First-principles data

With DFT-PBEsol, we obtain for Co2Cu3 (R-3m) (-1.5% biaxial strain in the (0001) plane) an electronic DOS in a window of about ±0.2 eV centered on the Fermi energy of 0.865 states/eV per atom, a spin polarization around the Fermi energy of -58.87 %, a largest atomic spin magnetic moment of 1.500 μ_B, a strain energy Es of 6.903 meV/atom and an avg. in-plane stress (+ = tension) of -6.793 GPa.
With PBE+D3(BJ), we obtain for NbBiI (P3m1, no. 156) an electronic DOS in a window of about ±0.2 eV centered on the Fermi energy of 1.106 states/eV per atom and an avg. Fermi velocity vF of 2.615 10⁵ m/s.
Calculations on Ta₂MoTiSi₄ (Pmm2, no. 25) with DFT (LDA) yield an electronic DOS in a window of about ±0.2 eV centered on the Fermi energy of 0.448 states/eV per atom.
With DFT-PBE, we obtain for MoFeGa (I4mm) (remark: doubtful) an electronic DOS in a window of about ±0.2 eV centered on the Fermi energy of 0.745 states/eV per atom and an avg. Fermi velocity vF of 2.962 10⁵ m/s.
With MS2, we obtain for PtGe (P6₃mc, no. 186) an electronic DOS in a window of about ±0.2 eV centered on the Fermi energy of 0.353 states/eV per atom and an avg. Fermi velocity vF of 8.871 10⁵ m/s.
With WC, we obtain for delta-WN (P6̄m2, no. 187) (+1% biaxial strain parallel to (0001)) an electronic DOS in a window of about ±0.2 eV centered on the Fermi energy of 0.480 states/eV per atom, an avg. Fermi velocity vF of 7.390 10⁵ m/s, a strain energy Es of 4.171 meV/atom and an avg. in-plane stress (+ = tension) of 6.335 GPa.
Calculations on ZrW₄C₅ (P6̄m2, no. 187) (same cell size and shape as NbW₄C₅) with DFT-PBEsol yield an electronic DOS in a window of about ±0.2 eV centered on the Fermi energy of 0.336 states/eV per atom.
Calculations on Ti₂S₃Se (P3m1, no. 156) with GFN1-xTB (tight binding) (remark: doubtful: it relaxed to a cell whose proportions differ from the given one's by over 8%) yield an electronic DOS in a window of about ±0.2 eV centered on the Fermi energy of 0.487 states/eV per atom.
Calculations on TiNiSi₂ (P4/mmm, no. 123) (uniaxially strained by +0.8% along [001]) with rSCAN yield an electronic DOS in a window of about ±0.2 eV centered on the Fermi energy of 0.455 states/eV per atom and an avg. Fermi velocity vF of 4.516 10⁵ m/s.
Calculations on HfTa2Nb2N5 (I4mm) (+1.6% biaxial strain in the (001) plane, other dimensions held) with revTPSS (remark: doubtful) yield an electronic DOS in a window of about ±0.2 eV centered on the Fermi energy of 0.380 states/eV per atom.
With DFT-r2SCAN, we obtain for TiTaAl₂ (I4/mmm, no. 139) an electronic DOS in a window of about ±0.2 eV centered on the Fermi energy of 0.544 states/eV per atom and an avg. Fermi velocity vF of 4.721 10⁵ m/s.
With DFT-r2SCAN, we obtain for Au2Sb (P4/nmm) an electronic DOS in a window of about ±0.2 eV centered on the Fermi energy of 0.425 states/eV per atom.